DFT results

We ran r2SCAN + T-matrix and Boltzmann transport on a Zr dopant on a C site in beta-SiC (1×10²⁰ cm⁻³ neutral defects, zirconium relaxed off-site into a vacancy–interstitial-like configuration) (remark: this method missed its lab check; may not be converged in the phonon mesh) and found that its κ_ph at 300 K for a 20 nm phonon-boundary scattering length is 25.0 W m-1 K-1, its κ_ph at 300 K for a 100 nm phonon-boundary scattering length is 46.2 W m-1 K-1 and its κ_ph at 300 K for a 1000 nm phonon-boundary scattering length is 65.4 W m-1 K-1.